1. orthorhombic Co<sub>2</sub>P(100) slab, Co termination above Co, P, P, Co, Co and Co: r2SCAN on-site magnetic moment μ of the outermost Co atoms 1.15 Bohr magnetons
2. TiAu<sub>4</sub>(101) slab (I4/m), a half layer of Ti termination above Au: r2SCAN scalar surface stress ½ Tr f (positive if tensile) 1.4 N/m
3. Co<sub>5</sub>Ni(10-10) slab (P-62m), 2 Co termination above CoNi: r2SCAN outward relaxation of surface Co atoms relative to the slab center -0.09 angstrom
4. CaAg<sub>2</sub>F<sub>4</sub>(241) slab (Cmmm), 2 F termination above CaAg<sub>2</sub>: r2SCAN scalar surface stress ½ Tr f (positive if tensile) 0.1 N/m